crystal, space group, theory, volume-normalized absorption cross section of a small nanosphere in water (400–700 nm) [μm²/μm³], volume-normalized absorption cross section of a small nanosphere in water (700–1350 nm) [μm²/μm³]
TaFeCo, Imma, r²SCAN, 12, 3.7
Fe, Cmcm, r²SCAN, 15, 6.5
YCoC2, Amm2, r²SCAN, 13, 8.3
Sr-Ca-Ga-Al compound SrCaGa2Al2, "P-3m1, no. 164", r²SCAN, 17, 5.7